compound, system, theory, remark, number of free charge carriers in the host bands per impurity atom
InGaZnO₄:Sb (R3m) at a doping concentration of 7.7×10²⁰ cm⁻³ (6.25% of Ga replaced), "crystal with Ga and Zn in separate layers, periodic array of neutral dopants, at the undoped r2SCAN lattice, site symmetry 3m, no spin-orbit coupling", DFT-r2SCAN, "not checked against measurements; another form is close in energy, and other methods may prefer it; one dopant per cell can't show mixed charge states", 0.00
GaP (F-43m) at a substitutional O doping level of 7.7×10²⁰ cm⁻³ (P-site dopant fraction x = 3.12%), "periodic array of neutral dopants, at the undoped r2SCAN lattice, no spin-orbit coupling", LAK on r²SCAN geometries, not checked against measurements; one dopant per cell can't show mixed charge states, 0.00